Q: What does TASK give for an S vacancy near the interface of amorphous HfO₂ on one-layer WS₂ (interface 2, 1.5 Å into the single-layer WS₂, bonded to 3 W) (remark: one site in one model; one charge is only metastable; the same calculation in HSE06 missed its lab check)?
A: The Fermi level at the -1/-2 charge-state crossover, relative to the monolayer WS₂ VBM is 2.12 eV.